single W atom adsorbed on Cu(111) at a biaxial strain of −1.5% by r2SCAN+rVV10 => distance to the nearest Cu atom (at the easiest hop's saddle) 2.47 Å, height above the clean surface's outermost atom (at the easiest hop's saddle) 1.98 Å, Bader charge (at the easiest hop's saddle) 0.29 e, magnitude of its Hirshfeld spin moment (at the easiest hop's saddle) 3.79 μB